Simulation summary

Q: What does DFT-r2SCAN give for the (100) surface of Ni2AlO4 (Fd-3m) (ending in half a plane of Al over Ni2O4)?
A: The surface energy is 1.2 J m⁻².

Q: What does DFT-r2SCAN give for a (100)-oriented surface of trirutile magnesium antimonate (3 O termination above MgSb2)?
A: The surface energy is 1.5 J m⁻².

Q: What does r²SCAN+U give for a (110)-oriented surface of monoclinic nickel metasilicate (C2/c, #15) (O termination above Ni and O)?
A: The surface energy is 1.1 J m⁻².

Task: estimate the DFT-r2SCAN result for the (100) surface of Sr2MgMoO6 (I4/m) (ending in O over O).
Answer: surface energy 1.2 J m⁻²

Task: estimate the DFT-r2SCAN result for the (10-10) surface of Sc3IrGa3Ge2 (P-62m) (ending in Sc over Ge).
Answer: surface energy 1.2 J m⁻²

Q: What does DFT-r2SCAN give for a (100)-oriented surface of tetragonal Al8Ge (I4/mmm, #139) (half a layer of Al2Ge termination above 3 Al)?
A: The surface energy is 0.9 J m⁻².

Q: What does r²SCAN+rVV10 give for a (1110)-oriented surface of tetragonal MgHg2Cd2Se5 (I-4m2, #119) (MgHg2Cd2Se5 termination above MgHg2Cd2Se5)?
A: The surface energy is 0.4 J m⁻².

Task: estimate the DFT-r2SCAN result for a (101)-oriented surface of orthorhombic ScIrGe (Pnma, #62) (ScGe termination above Sc).
Answer: surface energy 1.6 J m⁻²

Task: estimate the DFT-r2SCAN result for the (010) surface of BiV3O9 (C2221) (ending in 2 O over 2 V).
Answer: surface energy 0.2 J m⁻²

Q: What does DFT-r2SCAN give for a (10-10)-oriented surface of hexagonal ordered Sn0.5Ge0.5 (P6_3mc, #186) (SnGe termination above SnGe)?
A: The surface energy is 0.7 J m⁻².

Q: What does DFT-r2SCAN give for the (010) surface of TbAsSe (Pnma) (ending in TbAsSe over TbAsSe)?
A: The surface energy is 1.0 J m⁻².

Q: What does DFT-r2SCAN give for a (001)-oriented surface of triclinic LiInNb3Cl9 (P-1, #2) (In termination above Cl)?
A: The surface energy is 0.2 J m⁻².